Calculated properties

Al in Fm-3m, free-standing 1.15 nm thick (111) film, 5 atomic layers, with 7.3 N atoms/nm² adsorbed in an ordered layer on the top face by RPBE on rescaled r2SCAN geometries (remark: this method missed its lab check on elements' work functions) => work function (mean of the top and bottom faces) 3.65 eV
an adlayer of Cp on Mo/N-terminated β-Mo2N(001), 1.62 nm² cell by rev-vdW-DF2 (remark: a forced packing, past saturation; the program warned about an electronic state) => work function (4.3 per nm²) 3.99 eV, mean Bader charge per adsorbate (4.3 per nm²) -0.57 e, work function (5.6 per nm²) 3.98 eV, mean Bader charge per adsorbate (5.6 per nm²) -0.49 e
H overlayer of adatoms on Si-terminated Mo3Si(110), slab area 1.35 × 10⁻¹⁴ cm² per cell by rev-vdW-DF2 => work function (0.7 per nm²) 4.84 eV, mean Bader charge per adsorbate (0.7 per nm²) -0.31 e, work function (14.8 per nm²) 5.22 eV, mean Bader charge per adsorbate (14.8 per nm²) -0.39 e, work function (17.7 per nm²) 5.19 eV, mean Bader charge per adsorbate (17.7 per nm²) -0.43 e
O adatom layer on the (0001) face of ruthenium, slab area 1.02 × 10⁻¹⁴ cm² per cell by rev-vdW-DF2 => work function (7.9 per nm²) 6.06 eV, mean Bader charge per adsorbate (7.9 per nm²) -0.81 e, work function (9.8 per nm²) 6.38 eV, mean Bader charge per adsorbate (9.8 per nm²) -0.78 e, work function (11.8 per nm²) 6.48 eV, mean Bader charge per adsorbate (11.8 per nm²) -0.76 e